First-principles data

* AlGa2InSe3Te (Cm), +0.8% biaxial strain in the (100) plane: r2SCAN+D3(BJ) minimum optical phonon frequency ω_min at the Γ point (imaginary modes negative) 48.67 cm-1
* Pd2Au7 (P-31m): LDA calculated band gap Eg 0.00 eV
* alpha-antimony telluride, +0.8% uniaxial strain along [1-100]: r2SCAN0+SOC calculated band gap Eg 0.51 eV; vs observed: unstrained Sb2Te3 (rhombohedral, R-3m): band gap 0.3 eV
* B19 TiPt (Pmma), +4.5% uniaxial strain along [001], other dimensions held: HSE06 density of states within about 0.2 eV of the Fermi energy 0.714 states/eV per atom, average electron speed at the Fermi level 4.317 10⁵ m/s, total energy per atom referenced to zero strain 30.48 meV per atom, σ (uniaxial, tension positive) 13.04 GPa